compound & symmetry & case & functional & result & experiment \\
\hline
MgZnSnO$_{4}$ & Imma, #74 & - & r²SCAN & formation enthalpy -2.1 eV atom⁻¹ & - \\
alpha-aluminum oxide & R-3c, #167 & spin-paired calculation & r²SCAN & formation enthalpy -3.3 eV atom⁻¹ & Al2O3 (rhombohedral, R-3c): formation enthalpy -1675.7 kJ/mol (298 K) \\
Sc$_{3}$Cu & Pnma, #62 & - & r2SCAN+rVV10 & formation enthalpy -0.1 eV atom⁻¹ & - \\
Y4Ga2O9 & P21/c & - & r²SCAN & D$_{calc}$ 5.05 g/cm3; energy relative to competing phases 29 meV atom⁻¹; cohesive energy (E$_{coh}$) 6.46 eV atom⁻¹ & - \\
MnNiP2 & Pmc21 & - & r²SCAN & site magnetic moment (max.) 1.96 μ_B; magnetic polarization J 0.00 T; unsigned degree of spin polarisation at E$_{F}$ 0.00 %; energy gain of the FM state over the most stable alternative spin configuration -56 meV per magnetic atom & - \\
Cs$_{6}$MgO$_{4}$ & P6$_{3}$mc, #186 & - & r2SCAN+rVV10, from the elastic constants & polycrystalline P-wave velocity V$_{P}$ 2.56 km s⁻¹; polycrystalline transverse sound velocity 1.13 km s⁻¹; elastic Debye temperature 123 K & - \\
TiGeO$_{4}$ & F-43m, #216 & - & r²SCAN & volume per atom 23 Å³/atom & - \\
TiIr(101) surface & P4/mmm, #123 & - & RPBE & RPBE ΔE$_{ads}$(*H) -0.57 eV; E$_{ads}$ of OH (RPBE) -1.16 eV; difference in adsorption energy (H minus OH) calculated with the RPBE functional 0.59 eV & - \\